Computed values

Experiment gives MgO (phase not stated) a formation enthalpy of -601.7 kJ/mol, or -3.1181 eV/atom (298 K, macrocrystalline). At the DFT-PBE level, h-BN-type magnesia shows a formation enthalpy of -2.7 eV/atom.
At the DFT-PBEsol level, Hf2ZrWN4 (P2/m) shows a formation enthalpy of -1.5 eV/atom.
At the DFT-PBEsol level, Hg2Zn2SeSTe2 (P3m1) shows a formation enthalpy of -0.3 eV/atom.
At the PET-MAD-S 1.6 (machine-learned potential) level, Zn8S2Se3Te3 (Pm) shows a formation enthalpy of -0.8 eV/atom.
At the DFT-PBE level, Ca2Si2AsP2Cl3 (Cm) shows a formation enthalpy of -0.8 eV/atom.
According to DFT-PBE, Ni21B6Sn2 (Fm-3m) has a formation enthalpy of -0.3 eV/atom.
According to DFT-PBE, ordered Hf0.6Zr0.4N (R-3m) has a formation enthalpy of -1.7 eV/atom.
At the DFT-r2SCAN level, Al4NP2As (R3m) shows a formation enthalpy of -0.7 eV/atom.
According to rev-vdW-DF2, PbZnGeSe4 (I-4) (remark: doubtful: it includes the strain energy of another functional's geometry) has a formation enthalpy of -0.3 eV/atom.
According to DFT-PBE, ordered Mg0.5Hg0.5Se (P63mc) has a formation enthalpy of -0.7 eV/atom.
At the DFT-PBEsol level, Ni2V2N (P4/mmm) shows a formation enthalpy of -0.5 eV/atom.
According to LAK, Sn7C (Cm) (remark: doubtful: it includes the strain energy of another functional's geometry) has a formation enthalpy of 0.5 eV/atom.
At the MACE-MPA-0 (machine-learned potential) level, Au8O3S (P-42m) shows a formation enthalpy of 0.0 eV/atom.
According to DFT-PBE, Zr3Ge3N8 (R3) (remark: doubtful: it includes the strain energy of another functional's geometry) has a formation enthalpy of -0.6 eV/atom.
At the DFT (LDA) level, CuSbF2Br2 (Pmn21) (remark: doubtful: it includes the strain energy of another functional's geometry) shows a formation enthalpy of -1.3 eV/atom.
At the DFT-PBE level, Zr2NSe (R-3m) (remark: doubtful: it includes the strain energy of another functional's geometry) shows a formation enthalpy of -1.4 eV/atom.
According to SCAN, InGa3Al2N6 (Cm) (remark: doubtful: it includes the strain energy of another functional's geometry) has a formation enthalpy of -0.9 eV/atom.
At the DFT-PBEsol level, AuHgPbAs2 (Cm) shows a formation enthalpy of 0.0 eV/atom.
According to PET-OMat-S (machine-learned potential), Na2Cd3Se4 (P-43m) has a formation enthalpy of -0.7 eV/atom.
At the DFT-PBEsol level, ordered Sn0.125Ge0.125Si0.75 (R3m) shows a formation enthalpy of 0.1 eV/atom.
According to DFT-PBE, LaNiAuTl4 (Pnma) has a formation enthalpy of -0.2 eV/atom.
According to DFT-PBE, Sr2TiBiO6 (P4/mmm) has a formation enthalpy of -2.4 eV/atom.
As measured, CuFe2O4 (phase not stated) has a formation enthalpy of -230.69 kcal/mol (single crystal, 298 K). At the WC level, copper(II) ferrite (Fd-3m) (remark: doubtful: it includes the strain energy of another functional's geometry) shows a formation enthalpy of -1.2 eV/atom.
Measurements on HgTe (F-43m) find a formation enthalpy of -33.9 kJ/mol (298 K). According to DFT-r2SCAN, zinc-blende mercuric telluride (remark: doubtful: it includes the strain energy of another functional's geometry) has a formation enthalpy of -0.2 eV/atom.